Computed values

amorphous InGaZnO4 of low density (5.24 g/cm³), O atom (bonded to 2 Ga and 1 Zn; 2.99 Å from the defect) at an O vacancy (charge +2; the missing O was bonded to 2 In and 2 Zn; nearest metals In at 2.0 Å, Zn at 2.2 Å, Zn at 2.3 Å, Ga at 3.4 Å and Ga at 3.8 Å) by r2SCAN (remark: not checked against measurements; a learned potential made the glass; includes a lasting rearrangement of the glass; without the cell's charged background, about 0.2 eV higher per unit of positive charge; with the core hole its sign may differ) => initial-state oxygen 1s core-electron binding energy minus its mean value in the film without defects -0.30 eV, ΔE$_{B}$(O 1s, initial state) with respect to the same site in the defect-free cell 0.32 eV